Calculations on Sc-site Ca (Ca$_{\mathrm{Sc}}$) in ScAl$_7$N$_8$ (space group Cm) (chemically ordered alloy) with DFT-HSE06 (remark: a lower state may be missing; not checked against measurements) yield a zero phonon line (electron capture at charge 0) of 4.02 eV, a relaxation energy (electron capture at charge 0) of 0.83 eV, a mean phonon energy (electron capture at charge 0) of 73 meV, a lower bound on the Huang Rhys factor (electron capture at charge 0) of 11.3, a classical barrier to nonradiative capture (electron capture at charge 0) of 3.07 eV and an emission peak if radiative (electron capture at charge 0) of 3.19 eV. Calculations on Cr on Zn's site in Zn4SeS3 (space group P-43m) (an ordered alloy) with DD-RSH-CAM (remark: this method missed its lab check on levels) yield a zero phonon line (electron capture at charge +1) of 2.92 eV, a relaxation energy (electron capture at charge +1) of 0.51 eV, a mean phonon energy (electron capture at charge +1) of 37 meV, a lower bound on the Huang Rhys factor (electron capture at charge +1) of 13.8, a classical barrier to nonradiative capture (electron capture at charge +1) of 2.87 eV and an emission peak if radiative (electron capture at charge +1) of 2.42 eV. Calculations on Ga-site Sr (Sr$_{\mathrm{Ga}}$) in Ga$_7$AlAs$_8$ (space group F$\bar{4}$3m) (ordered alloy, 24g site, 4 As neighbours at a mean 2.46 Å) with DD-RSH-CAM (remark: may be too deep; this method missed its lab check on levels) yield a zero phonon line (electron capture at charge 0) of 1.21 eV. Calculations on Ba-site Mo (Mo$_{\mathrm{Ba}}$) in rhombohedral BaTiO$_3$ (space group R3m) with DD-RSH-CAM yield a zero phonon line (electron capture at charge +4) of 2.86 eV, a relaxation energy (electron capture at charge +4) of 1.14 eV, a mean phonon energy (electron capture at charge +4) of 84 meV, a lower bound on the Huang Rhys factor (electron capture at charge +4) of 13.6, a classical barrier to nonradiative capture (electron capture at charge +4) of 0.65 eV and an emission peak if radiative (electron capture at charge +4) of 1.73 eV. With DD-RSH-CAM, we obtain for W on In's site in InAlP2 (space group P-4m2) a zero phonon line (hole capture at charge 0) of 1.38 eV, a relaxation energy (hole capture at charge 0) of 0.23 eV, a mean phonon energy (hole capture at charge 0) of 36 meV, a lower bound on the Huang Rhys factor (hole capture at charge 0) of 6.4, a classical barrier to nonradiative capture (hole capture at charge 0) of 1.41 eV and an emission peak if radiative (hole capture at charge 0) of 1.14 eV.